luzonite Ga3AlAs4 by r²SCAN => average ħω_LO 37 meV